Calculated properties

crystal, system, method, average QTAIM atomic charge of Mg [e], average QTAIM atomic charge of Zr [e], average QTAIM atomic charge of Al [e], average QTAIM atomic charge of N [e]
"layered hexagonal (held flat) AlN with Mg on 25% of the cation sites and Zr on 25% of the cation sites, with the dopants filling adjacent basal planes in turn", "stress-free, Al24Mg12Zr12N48 cell", r2SCAN+rVV10, 1.71, 2.30, 2.50, -2.25